Simulation summary

Q: What does DFT (r2SCAN) give for Na2PdSnF8 [P-1, #2]?
A: The Sn–F nearest-neighbor distance is 1.94 Å, the Pd–F nearest-neighbor distance is 1.95 Å and the Na–F nearest-neighbor distance is 2.25 Å.

Q: What does DFT (r2SCAN) give for CuAuIn2S4 [Fmm2]?
A: The Cu–S nearest-neighbor distance is 2.26 Å, the Au–S nearest-neighbor distance is 2.32 Å and the In–S nearest-neighbor distance is 2.49 Å.